Computed values

r2SCAN+rVV10 predicts that the etch step (*Si)SiBr3 + H2O(g) → *SiH + SiBr3(OH)(g) (H2O breaking the last Si-Si back bond) on Si(111), with one H on each top Si atom (1.15 nm² cell) has a zero-point vibrational energy (ZPVE) correction to the barrier height from the adsorbed state of -0.06 eV, a change in zero-point energy from the separated reactants to the transition state of -0.02 eV, a ZPE(adsorbed reactant state) − ZPE(separated reactants) of 0.03 eV and a ZPE correction to the reaction energy (separated reactants → separated products) of -0.01 eV.
r2SCAN+rVV10 gives the etch step (*N)2SiF2 + H(g) → (*N)SiF2• + *NH (H• breaking the Si-N back bond, from the N side; once the site has reacted with 1 HF; the site also has a dative bond to *NH2) on β-Si3N4(0001) with 6.0 × 10^14 cm⁻² NH2 and 6.0 × 10^14 cm⁻² NH (periodic surface cell, 1.50 nm² in area) a ΔE_ZPE for the barrier measured from the adsorbed state of 0.04 eV, a zero-point vibrational energy correction to the TS energy, with separated reactants as the zero of energy of 0.09 eV and a ZPE contribution to the adsorption energy of the unreacted adsorbed state of 0.06 eV.
r2SCAN+rVV10 predicts that the reaction CH3* + H* → CH2* + H2(g) (elimination from an adsorbed fragment; the group's H leaves with the other site's H) at two neighbouring top atoms (Ga-CH3 and Ga-H) on H-terminated GaN(0001) apart from the reaction site (H adatoms at 0.75 per surface atom, 1.05 nm² cell) has a ZPE correction to the barrier of -0.11 eV and a ZPE(separated products) − ZPE(initial state) of -0.22 eV.
r2SCAN+rVV10 predicts that the reaction O-H* + Hf(MeCp)2Me(OMe) → O-Hf(MeCp)2(OMe)* + CH4 (first ligand exchange) on α-cristobalite SiO2(101) with 4.9 single Si-OH groups per nm² (slab model with a 1.63 nm² lateral cell) has a ZPE(TS) − ZPE(adsorbed state) of -0.12 eV, a ZPE correction to the apparent activation barrier, measured from the separated reactants of -0.12 eV, a change in the pre-reaction adsorption energy on including ZPE of -0.01 eV and a ZPE correction to the reaction energy, separated reactants → separated products of -0.04 eV.